First-principles data

r²SCAN run on Ga3SiSr [I4mm, #107] (remark: doubtful) finished: electronic density of states near the Fermi level (within about 0.2 eV) = 0.213 states/eV per atom
HSE12s+SOC run on BaCu4As2 [Cmmm], +2.4% biaxial strain in the (100) plane, other dimensions held finished: electronic density of states near the Fermi level (within about 0.2 eV) = 0.273 states/eV per atom, mean in-plane normal stress in the tension-positive convention = 2.957 GPa
DFT-LDA run on B2 AuZn finished: electronic density of states near the Fermi level (within about 0.2 eV) = 0.228 states/eV per atom, ⟨vF⟩ = 15.37 10⁵ m/s
r²SCAN run on ordered Lu2CS0.5Se0.5 [P-6m2, #187], on the lattice of Sc4C2SSe (remark: doubtful: the average over energy may be far from the value at the Fermi level itself, and can even change the other way) finished: electronic density of states near the Fermi level (within about 0.2 eV) = 0.071 states/eV per atom
r²SCAN run on AuO [P42/mmc, #131] finished: electronic density of states near the Fermi level (within about 0.2 eV) = 0.354 states/eV per atom, ⟨vF⟩ = 4.314 10⁵ m/s, orientationally averaged unscreened plasma frequency = 3.470 eV, unscreened plasma energy in the basal plane = 3.421 eV, Drude plasma energy ħω_p along the c axis = 3.565 eV, ρ × λ (directional average) = 18.72 10⁻¹⁶ Ω m²
rVV10 run on SSi [Cmc21, #36], +2% biaxial strain in the (010) plane finished: electronic density of states near the Fermi level (within about 0.2 eV) = 0.034 states/eV per atom, elastic strain energy = 6.434 meV/atom, mean in-plane normal stress in the tension-positive convention = 2.216 GPa
GGA-PBEsol run on AgLa2Mg [Fm-3m, #225] finished: electronic density of states near the Fermi level (within about 0.2 eV) = 1.287 states/eV per atom, ⟨vF⟩ = 2.960 10⁵ m/s, orientationally averaged unscreened plasma frequency = 4.151 eV, ρ × λ (directional average) = 12.52 10⁻¹⁶ Ω m²
SCAN run on RuTi3 [P4/mmm, #123] finished: electronic density of states near the Fermi level (within about 0.2 eV) = 1.136 states/eV per atom, ⟨vF⟩ = 2.865 10⁵ m/s, relative total energy (Immm phase taken as zero) = 49.58 meV/atom